[NbOF(OH)2(H2O)2](aq), six-coordinate octahedral, total spin 0; B3LYP-D4/C-PCM with 12 explicit outer waters; mean bond length from Nb to F 1.979 Å; mean bond length from Nb to oxo 1.754 Å; mean bond length from Nb to hydroxide 1.940 Å; mean bond length from Nb to water 2.324 Å; number of hydrogen bonds donated to the outer waters 6; number of hydrogen bonds accepted from the outer waters 5
[NbOF2(OH)(H2O)2](aq), six-coordinate octahedral, total spin 0; B3LYP-D4/C-PCM with 12 explicit outer waters; mean bond length from Nb to F 1.978 Å; mean bond length from Nb to oxo 1.746 Å; mean bond length from Nb to hydroxide 1.891 Å; mean bond length from Nb to water 2.259 Å; number of hydrogen bonds donated to the outer waters 5; number of hydrogen bonds accepted from the outer waters 4